First-principles data

Compound & Symmetry & Method & Remark & ε$_s$ \\
\hline
AlIn$_2$PAs$_2$ & I-4m2 & PBEsol & doubtful & 15.3 \\
ordered Mg$_{0.5}$Zn$_{1.5}$GeO$_4$ & R-3m & PBEsol & - & 11.6 \\
Zn$_2$BeTe$_2$Se & Cm & PBEsol & - & 10.5 \\
V$_2$ZnMg$_2$O$_8$ & C2/m & PBEsol & - & 10.7 \\
MgCdZn4S6 & Cm & PBEsol & - & 8.6 \\
Zn2GaPN4 & Pmn21 & r2SCAN+D3(BJ)-ATM & - & 9.7 \\
Rb2KTaNb2O9 & P3m1 & r2SCAN & - & 30.6 \\
Zn$_3$SeTe$_2$ & P6$_3$mc & PBEsol & doubtful & 11.2 \\
K$_2$RbOCl & P4/mbm & PBEsol & doubtful & 11.7 \\
ordered Ba$_{0.5}$Sr$_{0.5}$Al$_2$O$_4$ & P1 & GAM & - & 13.0 \\
ordered CuAlSeTe$_{0.5}$S$_{0.5}$ & P1 & PBEsol & doubtful & 10.5 \\
SnCsSb & P6$_3$mc & PBEsol & doubtful & 14.5 \\